orthorhombic WMn [Cmmm] / PW91 / computed VBM–CBM gap: 0.00 eV
Hf2NS [P4/mmm] / PBE / computed VBM–CBM gap: 0.00 eV
GaSc5N6 [Amm2] / PET-MAD-S 1.6 (machine-learned potential) / min. optical phonon freq. at Γ (imag. as negative): -50.21 cm^-1
PbSiCSn [P3m1], at 1.5 GPa / PBE / DOS near E$_{F}$ (about ±0.4 eV): 0.339 states/eV per atom